DFT results

rMS-RPBEl predicts that V4NiPd in Cmmm, #65 (-3% biaxial strain parallel to (001)) has a calculated energy band gap of 0.0 eV.

HSE12s predicts that HfTiNbN3 in I4mm has a V/N of 11 Å³/atom.